Relaxed structures from a DFT study of Ru on Al's site in Al2SbAs (P-4m2)

They can include metastable forms and reference structures, such as a clean host or a free molecule. Learned potentials proposed many of the starting structures, and made any amorphous part.

A periodic cell (Al23As12RuSb12, net moment 1 μB), relaxed in HSE06:
48
Lattice="-4.1789 -8.3578 -5.9181 4.1789 -8.3578 5.9181 -8.3578 4.1789 5.9181" pbc="T T T"
Ru -4.172 -6.266 -4.119
As -6.352 -6.269 -3.069
Al -6.277 -8.347 -1.659
Al -6.279 -4.199 -1.658
Al -2.077 -8.347 -1.627
Al -2.082 -4.199 -1.624
Al -2.063 -12.566 -1.544
Sb -8.332 -8.359 -0.005
Sb -0.002 -8.394 0.001
Sb -4.19 -8.347 -0.046
Sb -8.334 -4.189 -0.007
Sb -4.189 -4.197 -0.039
Sb -0.003 -4.147 0.003
Sb 0.012 -16.555 0.13
Sb 0.015 -12.692 0.125
Al -0.003 -10.49 1.636
Al -4.196 -10.429 1.563
Al -8.346 -6.276 1.595
Al -4.192 -6.278 1.574
Al 0.006 -6.269 1.59
Al -8.255 -2.095 1.571
Al -4.158 -2.103 1.556
Al 0.032 -2.047 1.631
As -2.118 -10.44 2.947
As -2.094 -6.267 2.936
As -10.353 -2.097 2.879
As -2.084 -2.1 2.94
As -6.269 -10.436 2.959
As 2.087 -10.424 3.003
As -10.411 -6.293 2.995
As -6.271 -6.294 2.978
As 2.089 -6.267 2.975
As -6.208 -2.095 2.97
Al -2.102 -8.351 4.301
Al -6.261 -4.19 4.321
Al -2.1 -4.18 4.303
Al -6.259 0.001 4.331
Al -6.284 -12.492 4.363
Al -6.277 -8.384 4.363
Al 2.109 -8.325 4.379
Sb -4.165 -8.345 5.931
Sb -0.024 -8.348 5.915
Sb -4.177 -4.177 5.924
Sb -0.02 -4.176 5.91
Al -4.213 -6.256 7.527
Al -0.124 -6.257 7.503
Al -4.183 -2.086 7.514
As -2.158 -6.242 8.928

A periodic cell (Al23As12RuSb12, charge -1), relaxed in HSE06:
48
Lattice="-4.1789 -8.3578 -5.9181 4.1789 -8.3578 5.9181 -8.3578 4.1789 5.9181" pbc="T T T"
Ru -4.168 -6.265 -3.988
As -6.42 -6.274 -3.14
Al -6.299 -8.316 -1.7
Al -2.046 -8.321 -1.664
Al -6.306 -4.235 -1.703
Al -2.056 -4.231 -1.663
Al -2.036 -12.572 -1.52
Sb -4.187 -8.338 -0.094
Sb -4.189 -4.211 -0.089
Sb -8.33 -8.356 -0.007
Sb -8.326 -4.18 -0.013
Sb 0 -4.148 0.001
Sb 0.002 -16.48 0.177
Sb 0.006 -12.764 0.175
Al -4.21 -10.423 1.529
Al -4.202 -6.28 1.546
Al -4.125 -2.112 1.518
Al -0.009 -10.518 1.605
Al -8.341 -6.267 1.591
Al 0.009 -6.271 1.577
Al -8.191 -2.095 1.576
Al 0.055 -2.021 1.596
As -10.281 -2.1 2.824
As -2.134 -10.447 2.922
As -2.103 -6.265 2.917
As -2.066 -2.094 2.915
As -6.267 -10.432 2.955
As 2.065 -10.423 3.009
As -10.401 -6.298 2.997
As -6.264 -6.301 2.983
As 2.082 -6.27 2.974
As -6.148 -2.098 2.962
Al -2.107 -8.358 4.278
Al -6.254 -4.19 4.319
Al -2.101 -4.17 4.284
Al -6.258 0.001 4.33
Al -6.32 -12.478 4.399
Al -6.311 -8.393 4.397
Al 2.13 -8.323 4.406
Sb -4.159 -8.352 5.92
Sb -0.04 -8.339 5.902
Sb -8.354 -4.221 5.916
Sb -4.171 -4.183 5.924
Sb -0.031 -4.185 5.896
Al -4.243 -6.268 7.527
Al -0.193 -6.254 7.51
Al -4.187 -2.085 7.515
As -2.21 -6.233 8.944

A periodic cell (Al23As12RuSb12, charge +3), relaxed in HSE06 with forces of up to 0.12 eV/Å left:
48
Lattice="-4.1789 -8.3578 -5.9181 4.1789 -8.3578 5.9181 -8.3578 4.1789 5.9181" pbc="T T T"
Sb -4.175 -8.233 -5.81
As -6.229 -6.263 -3.046
As -2.079 -10.476 -2.944
Al -6.236 -8.403 -1.652
Al -2.065 -12.568 -1.599
Al -2.094 -8.383 -1.622
Al -2.104 -4.161 -1.621
Al -6.235 -4.144 -1.638
Sb -8.35 -4.215 -0.075
Sb -4.185 -8.356 -0.035
Sb -0.021 -8.391 -0.019
Sb -4.189 -4.197 -0.013
Sb -0.023 -4.15 -0.023
Sb 0.008 -12.656 0.113
Al 0.011 -10.46 1.63
Al -4.166 -10.435 1.605
Al -8.371 -6.283 1.627
Al -4.188 -6.291 1.622
Al 0.011 -6.269 1.557
Al -8.338 -2.083 1.582
Al -4.193 -2.105 1.605
Al 0.012 -2.077 1.62
Ru 0.002 -14.624 1.684
As -6.262 -10.434 2.929
As -2.092 -10.428 2.944
As -2.076 -6.277 2.915
As -10.478 -2.1 2.909
As -6.279 -2.098 2.948
As -2.096 -2.117 2.923
As 2.098 -10.413 2.981
As -6.29 -6.291 2.961
Al -6.296 -12.489 4.307
Al -6.29 -8.385 4.319
Al -2.076 -8.335 4.291
Al 2.101 -8.311 4.322
Al -6.309 -4.192 4.304
Al -2.077 -4.206 4.279
Al -6.311 0.002 4.3
Sb -4.178 -4.171 5.84
Sb -4.169 0.021 5.82
Sb -0.003 -8.365 5.907
Sb -4.173 -8.332 5.865
Sb 0.005 -4.161 5.887
Al -0.051 -6.253 7.511
Al -4.199 -6.244 7.541
Al -4.173 -2.09 7.52
As -2.114 -6.241 8.887
As -6.261 -2.078 8.852

A periodic cell (Al23As12RuSb12, charge -3), relaxed in HSE06 with forces of up to 0.14 eV/Å left:
48
Lattice="-4.1789 -8.3578 -5.9181 4.1789 -8.3578 5.9181 -8.3578 4.1789 5.9181" pbc="T T T"
Ru -4.16 -6.269 -4.116
As -6.305 -6.276 -3.032
Al -1.98 -12.538 -1.642
Al -6.256 -8.284 -1.633
Al -2.058 -8.269 -1.649
Al -2.071 -4.25 -1.646
Al -6.29 -4.248 -1.641
Sb -0.038 -16.445 0.05
Sb 0.009 -12.82 0.039
Sb -4.105 -12.571 -0.034
Sb 0.009 -8.415 0.016
Sb -8.339 -8.333 0.021
Sb -4.149 -8.329 -0.023
Sb -4.167 -4.18 -0.038
Sb -8.379 -4.149 -0.018
Sb -0.002 -4.116 0.026
Al 0.002 -10.612 1.536
Al -4.162 -10.455 1.541
Al 0.022 -6.268 1.555
Al -8.357 -6.223 1.601
Al -4.166 -6.243 1.581
Al -8.296 -2.095 1.625
Al -4.113 -2.084 1.568
Al 0.035 -1.925 1.554
As -2.083 -10.477 2.935
As 2.061 -10.505 2.949
As -6.242 -10.447 2.929
As -2.065 -6.266 2.948
As -10.382 -2.081 2.89
As -10.435 -6.212 2.969
As -6.249 -6.237 2.96
As -6.179 -2.077 2.955
As -2.04 -2.061 2.959
Al -6.353 -12.519 4.337
Al -6.329 -8.366 4.313
Al -2.071 -8.38 4.306
Al 2.153 -8.392 4.293
Al -6.248 -4.16 4.322
Al -2.04 -4.165 4.313
Al -6.26 0.009 4.336
Sb -4.185 -8.389 5.883
Sb 0.038 -8.338 5.89
Sb -4.145 -4.18 5.923
Al -4.219 -6.303 7.502
Al -0.049 -6.278 7.546
Al -4.176 -2.071 7.518
As -2.158 -6.278 8.884
As -6.27 -2.111 8.854

A periodic cell (Al23As12RuSb12, charge -2, net moment 1 μB), relaxed in HSE06 with forces of up to 0.10 eV/Å left:
48
Lattice="-4.1789 -8.3578 -5.9181 4.1789 -8.3578 5.9181 -8.3578 4.1789 5.9181" pbc="T T T"
Ru -4.16 -6.267 -4.037
As -6.377 -6.276 -3.057
As -2.072 -10.43 -2.93
Al -6.289 -8.294 -1.652
Al -6.313 -4.246 -1.656
Al -2.012 -12.546 -1.573
Al -2.052 -8.299 -1.635
Al -2.066 -4.241 -1.635
Sb -4.187 -4.189 -0.054
Sb -8.339 -8.354 0.025
Sb 0.004 -8.417 0.026
Sb -4.177 -8.337 -0.047
Sb -8.362 -4.16 0.003
Sb -0.004 -4.128 0.029
Sb -0.026 -16.449 0.113
Sb 0 -12.807 0.097
Al -4.192 -10.44 1.548
Al -0.008 -10.586 1.568
Al -4.186 -6.259 1.566
Al 0.011 -6.272 1.575
Al -8.358 -6.246 1.605
Al -8.257 -2.09 1.62
Al -4.125 -2.096 1.555
Al 0.039 -1.957 1.572
As -2.112 -10.467 2.937
As -2.09 -6.267 2.942
As -10.32 -2.094 2.901
As -2.056 -2.072 2.946
As 2.053 -10.469 2.986
As -6.26 -10.441 2.954
As -6.257 -6.268 2.97
As 2.074 -6.281 2.972
As -6.17 -2.086 2.972
Al -2.098 -8.373 4.301
Al -6.259 -4.178 4.331
Al -2.077 -4.164 4.305
Al -6.263 0.007 4.347
Al -6.345 -12.505 4.379
Al -6.33 -8.371 4.36
Al 2.138 -8.364 4.359
Sb -4.183 -8.37 5.912
Sb -0.008 -8.339 5.905
Sb -4.165 -4.181 5.932
Sb 0.015 -4.198 5.899
Al -4.238 -6.285 7.525
Al -0.116 -6.266 7.54
Al -4.192 -2.085 7.535
As -2.184 -6.256 8.918

A periodic cell (Al23As12RuSb12, charge +2, net moment 1 μB), relaxed in HSE06:
48
Lattice="-4.1789 -8.3578 -5.9181 4.1789 -8.3578 5.9181 -8.3578 4.1789 5.9181" pbc="T T T"
Sb -4.171 -8.239 -5.804
As -6.221 -6.252 -3.011
As -2.131 -6.262 -2.979
As -2.079 -10.462 -2.927
Al -2.092 -12.555 -1.564
Al -6.222 -8.373 -1.633
Al -2.116 -8.372 -1.589
Al -6.219 -4.143 -1.626
Al -2.115 -4.141 -1.586
Sb -4.185 -12.511 0.008
Sb -0.019 -8.367 -0.005
Sb -4.19 -8.347 0.007
Sb -8.34 -4.194 -0.047
Sb -4.188 -4.168 0.017
Sb -0.012 -4.138 -0.008
Sb 0.009 -12.622 0.11
Al -4.17 -10.428 1.59
Al -8.362 -6.27 1.645
Al -4.183 -6.266 1.598
Al -0.003 -6.251 1.587
Al -8.348 -2.076 1.606
Al -4.191 -2.079 1.592
Al 0.001 -2.068 1.647
Ru 0.005 -14.607 1.686
Al 0.003 -10.44 1.65
As -2.09 -6.254 2.945
As -6.257 -10.424 2.954
As -2.1 -10.419 2.964
As 2.101 -10.402 2.996
As -6.274 -6.276 2.973
As 2.089 -6.248 2.962
As -6.275 -2.083 2.967
As -2.108 -2.092 2.952
Al -6.284 -12.485 4.327
Al -6.281 -8.367 4.335
Al -2.062 -8.328 4.305
Al -6.304 -4.177 4.318
Al -2.066 -4.176 4.302
Al -6.301 0.018 4.311
Al 2.083 -8.304 4.356
Sb -4.164 -8.321 5.891
Sb -0.008 -8.343 5.937
Sb -4.178 -4.156 5.871
Sb -4.167 0.024 5.851
Al -0.023 -6.24 7.49
Al -4.176 -2.071 7.55
Al -4.183 -6.233 7.564
As -2.087 -6.229 8.899

A periodic cell (Al23As12RuSb12, charge +1, net moment 2 μB), relaxed in HSE06:
48
Lattice="-4.1789 -8.3578 -5.9181 4.1789 -8.3578 5.9181 -8.3578 4.1789 5.9181" pbc="T T T"
Ru -4.175 -6.245 -4.034
As -6.387 -6.26 -3.069
Al -2.081 -12.564 -1.55
Al -6.266 -8.363 -1.642
Al -2.09 -8.351 -1.611
Al -6.264 -4.161 -1.648
Al -2.098 -4.159 -1.607
Sb -8.338 -8.333 -0.018
Sb -4.189 -8.329 -0.033
Sb -8.337 -4.192 -0.015
Sb -4.194 -4.191 -0.022
Sb -0.004 -4.132 0
Sb 0.012 -16.52 0.149
Sb 0.02 -12.693 0.142
Al -8.222 -2.082 1.539
Al -4.193 -10.415 1.566
Al -8.345 -6.269 1.597
Al -4.194 -6.269 1.594
Al 0.002 -6.255 1.596
Al -4.159 -2.09 1.561
Al -0.005 -10.468 1.655
Al 0.031 -2.038 1.651
As -6.276 -10.419 2.944
As -2.12 -10.419 2.95
As -2.092 -6.254 2.94
As -10.317 -2.079 2.881
As -2.086 -2.094 2.941
As 2.09 -10.398 3.007
As -10.405 -6.284 2.999
As -6.28 -6.283 2.986
As -6.21 -2.083 2.97
Al -6.272 -12.461 4.344
Al -2.102 -8.331 4.304
Al -6.257 -4.177 4.319
Al -2.102 -4.173 4.305
Al -6.264 0.013 4.325
Al -6.263 -8.381 4.35
Al 2.091 -8.291 4.373
Sb -4.168 -8.321 5.931
Sb -0.028 -8.338 5.922
Sb -8.357 -4.2 5.914
Sb -4.177 -4.164 5.921
Sb -0.021 -4.154 5.912
Al -4.218 -6.234 7.524
Al -0.164 -6.238 7.484
Al -4.18 -2.068 7.492
As -2.174 -6.223 8.936
As -6.258 -2.07 8.879

A periodic cell (Al23As12RuSb12, charge +1), relaxed in HSE06:
48
Lattice="-4.1789 -8.3578 -5.9181 4.1789 -8.3578 5.9181 -8.3578 4.1789 5.9181" pbc="T T T"
Sb -4.16 -8.236 -5.796
As -2.116 -6.26 -2.986
As -6.239 -6.25 -3.003
Al -2.085 -12.554 -1.564
Al -6.257 -8.368 -1.627
Al -2.107 -8.363 -1.592
Al -6.258 -4.146 -1.62
Al -2.113 -4.148 -1.587
Sb -4.188 -12.51 -0.002
Sb -4.196 -8.35 -0.011
Sb -0.005 -8.366 -0.007
Sb -8.343 -8.337 -0.022
Sb -8.347 -4.186 -0.004
Sb -4.199 -4.162 -0.001
Sb 0.026 -12.622 0.118
Al -4.188 -10.424 1.581
Al -8.348 -6.272 1.589
Al -4.189 -6.264 1.581
Al 0.002 -6.251 1.596
Al -8.342 -2.08 1.56
Al -4.197 -2.082 1.582
Ru 0.001 -14.606 1.692
Al 0.003 -10.437 1.662
Al 0.014 -2.071 1.659
As -2.094 -6.255 2.943
As -6.277 -10.423 2.957
As -2.112 -10.414 2.966
As 2.114 -10.408 2.996
As -10.412 -6.278 2.991
As -6.275 -6.272 2.969
As -6.283 -2.086 2.97
As -2.108 -2.096 2.953
Al -6.255 -12.484 4.329
Al -6.249 -8.364 4.333
Al -2.1 -8.326 4.317
Al -6.265 -4.179 4.325
Al -2.099 -4.178 4.314
Al -6.265 0.014 4.321
Al 2.081 -8.307 4.358
Sb -4.173 -8.324 5.937
Sb -0.018 -8.343 5.929
Sb -4.176 -4.162 5.918
Sb -8.361 0.04 5.907
Al -4.18 -6.233 7.518
Al -0.037 -6.239 7.487
Al -4.178 -2.068 7.492
As -2.095 -6.232 8.906
As -6.255 -2.072 8.884

A periodic cell (Al23As12RuSb12, charge +1), relaxed in DD-RSH-CAM:
48
Lattice="-4.1789 -8.3578 -5.9181 4.1789 -8.3578 5.9181 -8.3578 4.1789 5.9181" pbc="T T T"
Sb -4.161 -8.23 -5.801
As -2.129 -6.263 -2.995
As -6.218 -6.25 -3.007
Al -2.086 -12.556 -1.568
Al -6.253 -8.362 -1.623
Al -2.117 -8.367 -1.6
Al -6.248 -4.149 -1.618
Al -2.117 -4.147 -1.6
Sb -4.185 -12.51 0.005
Sb -0.013 -8.37 -0.009
Sb -8.347 -8.337 -0.021
Sb -4.193 -8.342 0.001
Sb -8.347 -4.182 -0.008
Sb -4.189 -4.169 0.009
Sb -0.01 -4.136 -0.01
Sb 0.019 -12.63 0.11
Al -4.183 -10.424 1.594
Al -8.353 -6.268 1.59
Al -4.188 -6.263 1.603
Al 0.001 -6.252 1.596
Al -8.347 -2.079 1.561
Al -4.197 -2.08 1.595
Ru 0.004 -14.607 1.679
Al 0.004 -10.447 1.656
Al 0.006 -2.062 1.656
As -6.276 -10.425 2.956
As -2.102 -10.419 2.969
As 2.112 -10.405 2.991
As -10.419 -6.282 2.986
As -6.284 -6.276 2.976
As -2.087 -6.253 2.952
As -6.286 -2.08 2.969
As -2.105 -2.091 2.959
Al -6.261 -12.487 4.326
Al -6.254 -8.368 4.334
Al -2.091 -8.329 4.317
Al -6.274 -4.176 4.318
Al -2.097 -4.173 4.318
Al -6.27 0.018 4.315
Al 2.09 -8.307 4.352
Sb -4.169 -8.324 5.932
Sb -0.007 -8.344 5.931
Sb -4.183 -4.165 5.916
Al -4.179 -6.236 7.519
Al -0.026 -6.241 7.495
Al -4.176 -2.071 7.494
As -2.096 -6.231 8.903
As -6.257 -2.072 8.877

A periodic cell (Al23As12RuSb12, net moment 1 μB), relaxed in DD-RSH-CAM:
48
Lattice="-4.1789 -8.3578 -5.9181 4.1789 -8.3578 5.9181 -8.3578 4.1789 5.9181" pbc="T T T"
Sb -4.166 -8.205 -5.789
Ru -4.173 -6.266 -4.125
As -6.359 -6.27 -3.076
Al -6.279 -8.342 -1.661
Al -6.281 -4.205 -1.661
Al -2.075 -8.342 -1.629
Al -2.081 -4.203 -1.626
Al -2.064 -12.567 -1.543
Sb -8.331 -8.359 -0.005
Sb -0.001 -8.394 0.002
Sb -4.19 -8.347 -0.048
Sb -8.332 -4.188 -0.006
Sb -4.189 -4.198 -0.041
Sb -0.002 -4.147 0.003
Sb 0.015 -12.683 0.124
Al -0.002 -10.487 1.641
Al -4.197 -10.429 1.563
Al -8.347 -6.276 1.595
Al -4.193 -6.279 1.574
Al 0.006 -6.269 1.592
Al -8.25 -2.094 1.574
Al -4.155 -2.104 1.556
Al 0.033 -2.05 1.636
As -2.12 -10.443 2.949
As -2.095 -6.267 2.935
As -10.348 -2.096 2.873
As -2.084 -2.098 2.941
As -6.269 -10.436 2.959
As 2.088 -10.425 3.007
As -10.409 -6.293 2.998
As -6.271 -6.295 2.978
As 2.089 -6.268 2.976
As -6.203 -2.094 2.971
Al -2.102 -8.351 4.299
Al -6.261 -4.19 4.319
Al -2.101 -4.18 4.301
Al -6.258 0.001 4.331
Al -6.283 -12.491 4.364
Al -6.276 -8.384 4.364
Al 2.108 -8.326 4.38
Sb -4.163 -8.345 5.931
Sb -0.026 -8.347 5.916
Sb -4.177 -4.177 5.924
Sb -0.022 -4.177 5.911
Al -4.215 -6.256 7.527
Al -0.131 -6.256 7.506
Al -4.184 -2.087 7.514
As -2.163 -6.241 8.931

A periodic cell (Al23As12RuSb12, charge -1), relaxed in DD-RSH-CAM:
48
Lattice="-4.1789 -8.3578 -5.9181 4.1789 -8.3578 5.9181 -8.3578 4.1789 5.9181" pbc="T T T"
Ru -4.169 -6.265 -3.984
As -6.425 -6.274 -3.146
Al -6.3 -8.313 -1.703
Al -2.044 -8.317 -1.667
Al -6.308 -4.239 -1.707
Al -2.054 -4.235 -1.665
Al -2.032 -12.571 -1.517
Sb -4.188 -8.337 -0.097
Sb -4.19 -4.213 -0.091
Sb -8.329 -8.356 -0.007
Sb -8.325 -4.181 -0.014
Sb 0 -4.148 0.001
Sb 0.003 -16.478 0.181
Sb 0.007 -12.766 0.179
Al -4.211 -10.423 1.529
Al -4.202 -6.28 1.547
Al -4.123 -2.112 1.516
Al -0.01 -10.518 1.604
Al -8.341 -6.267 1.593
Al 0.01 -6.271 1.579
Al -8.185 -2.095 1.575
Al 0.057 -2.021 1.596
As -10.277 -2.099 2.818
As -2.135 -10.448 2.921
As -2.103 -6.264 2.916
As -2.064 -2.092 2.914
As -6.268 -10.432 2.956
As 2.063 -10.423 3.012
As -10.401 -6.298 2.999
As -6.264 -6.302 2.984
As 2.083 -6.27 2.977
As -6.144 -2.098 2.962
Al -2.108 -8.358 4.275
Al -6.253 -4.19 4.319
Al -2.101 -4.169 4.281
Al -6.258 0.001 4.33
Al -6.322 -12.477 4.401
Al -6.314 -8.392 4.398
Al 2.133 -8.323 4.408
Sb -4.158 -8.352 5.919
Sb -0.041 -8.338 5.901
Sb -8.354 -4.22 5.917
Sb -4.17 -4.183 5.924
Sb -0.032 -4.185 5.895
Al -4.246 -6.267 7.529
Al -0.2 -6.254 7.511
Al -4.187 -2.085 7.516
As -2.214 -6.231 8.946

A periodic cell (Al23As12RuSb12, charge +3), relaxed in DD-RSH-CAM:
48
Lattice="-4.1789 -8.3578 -5.9181 4.1789 -8.3578 5.9181 -8.3578 4.1789 5.9181" pbc="T T T"
Sb -4.174 -8.254 -5.816
As -6.214 -6.266 -3.043
As -2.131 -6.28 -3.007
Al -6.237 -8.391 -1.655
Al -2.072 -12.567 -1.596
Al -2.099 -8.383 -1.623
Al -6.232 -4.158 -1.643
Al -2.103 -4.163 -1.62
Sb -8.345 -4.214 -0.078
Sb -4.19 -8.362 -0.033
Sb -0.02 -8.381 -0.025
Sb -4.189 -4.189 -0.015
Sb 0.008 -12.636 0.101
Al -4.168 -10.441 1.611
Al 0.009 -10.45 1.627
Al -8.367 -6.284 1.63
Al -4.188 -6.288 1.622
Al 0.007 -6.266 1.559
Al -8.351 -2.086 1.589
Al -4.198 -2.099 1.613
Al 0.006 -2.088 1.619
Ru 0.007 -14.623 1.664
As -6.263 -10.436 2.934
As -2.092 -10.435 2.946
As -2.08 -6.273 2.919
As -2.102 -2.11 2.927
As 2.099 -10.416 2.978
As -10.439 -6.297 2.968
As -6.285 -6.292 2.959
As -6.285 -2.098 2.952
Al -6.292 -12.493 4.315
Al -6.288 -8.383 4.324
Al -2.072 -8.34 4.287
Al 2.098 -8.316 4.325
Al -6.309 -4.192 4.306
Al -2.077 -4.198 4.279
Al -6.308 0.004 4.298
Sb -4.179 -4.169 5.837
Sb -4.172 0.015 5.817
Sb -0.006 -8.359 5.907
Sb -4.167 -8.332 5.86
Sb -0.003 -4.166 5.888
Sb -8.374 0.023 5.888
Al -0.033 -6.251 7.519
Al -4.191 -6.245 7.547
Al -4.174 -2.087 7.529
As -2.104 -6.239 8.886
As -6.266 -2.08 8.855

A periodic cell (Al23As12RuSb12, charge -3), relaxed in DD-RSH-CAM with forces of up to 0.14 eV/Å left:
48
Lattice="-4.1789 -8.3578 -5.9181 4.1789 -8.3578 5.9181 -8.3578 4.1789 5.9181" pbc="T T T"
Ru -4.162 -6.268 -4.096
As -6.319 -6.275 -3.046
Al -2.058 -8.268 -1.656
Al -2.071 -4.251 -1.652
Al -1.975 -12.541 -1.64
Al -6.256 -8.284 -1.638
Al -6.288 -4.248 -1.647
Sb -4.103 -12.569 -0.037
Sb 0.008 -8.412 0.013
Sb -8.338 -8.33 0.018
Sb -4.148 -8.328 -0.026
Sb -8.378 -4.155 -0.024
Sb -4.167 -4.182 -0.04
Sb -0.005 -4.12 0.022
Sb -0.037 -16.442 0.065
Sb 0.008 -12.822 0.054
Al 0.002 -10.605 1.539
Al -4.163 -10.455 1.542
Al 0.022 -6.268 1.559
Al -8.356 -6.224 1.604
Al -4.168 -6.245 1.586
Al -8.28 -2.098 1.617
Al -4.112 -2.084 1.569
Al 0.034 -1.932 1.557
As -2.083 -10.476 2.934
As -6.242 -10.447 2.93
As -2.065 -6.266 2.949
As -10.369 -2.081 2.875
As 2.063 -10.501 2.951
As -10.435 -6.216 2.97
As -6.251 -6.242 2.965
As -6.175 -2.078 2.958
As -2.04 -2.062 2.96
Al -6.356 -12.515 4.339
Al -6.334 -8.369 4.316
Al -2.071 -8.38 4.304
Al 2.158 -8.389 4.295
Al -6.247 -4.161 4.321
Al -2.041 -4.166 4.313
Al -6.259 0.008 4.334
Sb -4.186 -8.388 5.881
Sb 0.039 -8.339 5.889
Sb -4.144 -4.179 5.923
Al -4.22 -6.301 7.501
Al -0.067 -6.276 7.54
Al -4.174 -2.069 7.517
As -2.164 -6.274 8.891
As -6.266 -2.111 8.854

A periodic cell (Al23As12RuSb12, charge -2, net moment 1 μB), relaxed in DD-RSH-CAM with forces of up to 0.10 eV/Å left:
48
Lattice="-4.1789 -8.3578 -5.9181 4.1789 -8.3578 5.9181 -8.3578 4.1789 5.9181" pbc="T T T"
Ru -4.159 -6.265 -4.041
As -6.378 -6.277 -3.057
As -2.073 -10.428 -2.931
Al -6.294 -8.294 -1.651
Al -6.318 -4.247 -1.657
Al -2.011 -12.543 -1.575
Al -2.047 -8.298 -1.633
Al -2.061 -4.242 -1.635
Sb -4.187 -4.188 -0.057
Sb -8.341 -8.355 0.029
Sb 0.006 -8.417 0.03
Sb -4.178 -8.338 -0.049
Sb -8.364 -4.159 0.005
Sb -0.002 -4.129 0.03
Sb -0.026 -16.449 0.112
Sb -0.001 -12.806 0.092
Al -4.193 -10.44 1.548
Al -0.008 -10.587 1.566
Al -4.186 -6.259 1.564
Al 0.011 -6.272 1.577
Al -8.358 -6.246 1.607
Al -8.256 -2.09 1.624
Al -4.123 -2.096 1.554
Al 0.04 -1.958 1.569
As -2.111 -10.468 2.936
As -2.09 -6.267 2.942
As -10.32 -2.095 2.902
As -2.055 -2.071 2.946
As 2.051 -10.47 2.987
As -6.26 -10.441 2.956
As -6.255 -6.268 2.969
As 2.074 -6.281 2.975
As -6.167 -2.086 2.971
Al -2.099 -8.374 4.3
Al -6.26 -4.178 4.33
Al -2.077 -4.163 4.304
Al -6.262 0.007 4.345
Al -6.346 -12.506 4.379
Al -6.332 -8.369 4.358
Al 2.14 -8.366 4.36
Sb -4.184 -8.371 5.912
Sb -0.007 -8.338 5.905
Sb -4.165 -4.181 5.932
Sb 0.017 -4.199 5.898
Al -4.24 -6.285 7.527
Al -0.117 -6.266 7.543
Al -4.192 -2.086 7.538
As -2.186 -6.255 8.917

A periodic cell (Al23As12RuSb12, charge +2, net moment 1 μB), relaxed in DD-RSH-CAM:
48
Lattice="-4.1789 -8.3578 -5.9181 4.1789 -8.3578 5.9181 -8.3578 4.1789 5.9181" pbc="T T T"
Sb -4.169 -8.239 -5.8
As -6.215 -6.251 -3.016
As -2.134 -6.263 -2.986
As -2.076 -10.461 -2.928
Al -2.087 -12.554 -1.566
Al -6.23 -8.368 -1.634
Al -2.114 -8.368 -1.595
Al -6.226 -4.148 -1.626
Al -2.114 -4.146 -1.592
Sb -4.185 -12.51 0.005
Sb -0.018 -8.366 -0.007
Sb -4.192 -8.347 0.002
Sb -8.341 -4.192 -0.043
Sb -4.189 -4.169 0.013
Sb -0.013 -4.139 -0.01
Sb 0.012 -12.621 0.113
Al -4.172 -10.427 1.598
Al -8.36 -6.27 1.635
Al -4.185 -6.267 1.606
Al 0.001 -6.251 1.588
Al -8.351 -2.077 1.6
Al -4.194 -2.08 1.599
Al 0.003 -2.07 1.648
Ru 0.006 -14.607 1.681
Al 0.004 -10.438 1.652
As -2.088 -6.254 2.944
As -6.262 -10.424 2.955
As -2.1 -10.42 2.966
As 2.104 -10.404 2.996
As -6.277 -6.276 2.974
As 2.092 -6.248 2.962
As -6.279 -2.083 2.968
As -2.107 -2.092 2.953
Al -6.281 -12.485 4.329
Al -6.277 -8.367 4.336
Al -2.068 -8.328 4.306
Al -6.299 -4.177 4.319
Al -2.073 -4.177 4.304
Al -6.296 0.018 4.313
Al 2.087 -8.305 4.355
Sb -4.164 -8.322 5.896
Sb -0.008 -8.343 5.935
Sb -4.178 -4.158 5.876
Sb -4.168 0.024 5.855
Al -0.023 -6.238 7.501
Al -4.175 -2.07 7.539
Al -4.183 -6.234 7.557
As -2.09 -6.228 8.902

A periodic cell (Al23As12RuSb12, charge -1, net moment 2 μB), relaxed in DD-RSH-CAM with forces of up to 0.12 eV/Å left:
48
Lattice="-4.1789 -8.3578 -5.9181 4.1789 -8.3578 5.9181 -8.3578 4.1789 5.9181" pbc="T T T"
As -6.307 -6.27 -2.968
As -2.086 -10.422 -2.941
Al -2.071 -12.541 -1.615
Al -6.292 -8.322 -1.604
Al -2.064 -8.318 -1.6
Al -6.304 -4.216 -1.603
Al -2.07 -4.208 -1.592
Sb -8.362 -8.357 0.022
Sb -4.178 -8.351 -0.018
Sb 0.008 -8.414 0.024
Sb -8.374 -4.156 0.017
Sb -4.185 -4.175 -0.017
Sb 0.006 -4.125 0.03
Al -0.002 -10.56 1.587
Al -4.172 -10.448 1.566
Al -8.368 -6.253 1.596
Al -4.179 -6.262 1.576
Al 0.003 -6.271 1.575
Al -8.35 -2.083 1.632
Al -4.159 -2.089 1.582
Al 0.013 -1.98 1.593
Ru 0.001 -14.625 1.663
As -6.258 -10.451 2.934
As -6.265 -6.263 2.95
As -2.086 -6.271 2.948
As -2.094 -10.469 2.955
As 2.08 -10.477 2.964
As 2.076 -6.28 2.951
As -10.414 -2.081 2.964
As -6.236 -2.084 2.963
As -2.078 -2.072 2.963
Al -6.282 -12.531 4.313
Al -6.271 -8.366 4.302
Al -2.087 -8.37 4.308
Al 2.093 -8.372 4.308
Al -6.269 -4.178 4.318
Al -2.078 -4.173 4.308
Al -6.269 0.006 4.328
Sb -8.366 -12.391 5.902
Sb -8.349 -8.508 5.896
Sb -4.177 -8.372 5.91
Sb 0.001 -8.349 5.912
Sb -4.172 -4.182 5.913
Sb 0.013 -4.196 5.908
Al -4.203 -6.28 7.504
Al -0.021 -6.271 7.538
Al -4.189 -2.094 7.513
As -2.124 -6.272 8.874
